First-principles data

Task: estimate the r²SCAN result for alpha-Sr2VO4.
Answer: net spin moment 0.14 μB per atom

Q: What does rev-vdW-DF2 give for ZrScCo4Al2 in P4/mmm?
A: The net spin moment is 0.17 μB per atom.

Task: estimate the vdW-DF-C09 result for a (001) thin film of RuFeIr3 (about 10 Å thick, orientation given in the ordered crystal's axes, with cobalt in place of the outermost iridium).
Answer: net spin moment 0.52 μB per atom

Task: estimate the PBEsol result for PbFCl-type NdSF(001) surface (6.8 Å slab).
Answer: net spin moment 1.00 μB per atom

Q: What does PBEsol give for Mg2Sc2MnS6(110) surface in C2/m (5.2 Å slab)?
A: The net spin moment is 0.45 μB per atom.

Q: What does PBEsol give for Co5Cu(11-20) surface in P-6m2 (6.2 Å slab)?
A: The net spin moment is 1.44 μB per atom.

Q: What does LDA give for a (100) film of ZrCoPt2 (about 8 Å thick ({110} on the underlying tetragonal axes))?
A: The net spin moment is 0.27 μB per atom.

Task: estimate the PBEsol result for Nb8Co(100) surface in I4/mmm (9.6 Å slab).
Answer: net spin moment 0.14 μB per atom

Task: estimate the PBEsol+SOC result for PuOsB4 in Cmmm (remark: not the ground state).
Answer: net spin moment 0.64 μB per atom

Q: What does HSE12 give for MoTlO4 in Cmmm?
A: The net spin moment is 0.17 μB per atom.

Q: What does r²SCAN+rVV10 give for Ti2Co3Al(100) surface in Cmmm (8.2 Å slab) (remark: doubtful)?
A: The net spin moment is 0.23 μB per atom.

Q: What does r²SCAN+rVV10 give for RuRhCoAl(11-20) surface in P3m1 (8.2 Å slab)?
A: The net spin moment is 0.85 μB per atom.

Q: What does HSE06 give for NdCu2In in Fm-3m?
A: The net spin moment is 0.76 μB per atom.

Q: What does HSE06 give for Hf2MnRh(110) surface in Fm-3m (4.5 Å slab)?
A: The net spin moment is 0.63 μB per atom.

Task: estimate the HISS result for GdPt2In(10-10) surface in P63/mmc (3.9 Å slab).
Answer: net spin moment 1.82 μB per atom

Task: estimate the PBEsol result for USiS(100) surface in P4/nmm (7.4 Å slab).
Answer: net spin moment 0.61 μB per atom

Q: What does PBEsol give for CeCoSb2 in P4/nmm?
A: The net spin moment is 0.20 μB per atom.

Task: estimate the r²SCAN result for a (100) thin film of SrMnSi (slab thickness of about 10 Å, surface indexed in the ordered cell).
Answer: net spin moment 0.86 μB per atom

Task: estimate the r²SCAN result for Ta3Nb4Co6(10-11) surface in R-3m (4.2 Å slab).
Answer: net spin moment 0.57 μB per atom

Task: estimate the PBEsol result for Sc2Mn2Ga2C(100) surface in C2/m (13.0 Å slab) (remark: doubtful).
Answer: net spin moment 0.20 μB per atom

Task: estimate the PBEsol result for Co2Pt in I41/amd.
Answer: net spin moment 1.29 μB per atom

Task: estimate the PBEsol result for NiNbO4 in I41md.
Answer: net spin moment 0.17 μB per atom

Task: estimate the r²SCAN result for GdOs2Si2 in I4/mmm.
Answer: net spin moment 1.44 μB per atom

Q: What does LDA+U+SOC give for TiMnO4(001) surface in P2/c (7.3 Å slab) (remark: not the ground state)?
A: The net spin moment is 0.50 μB per atom.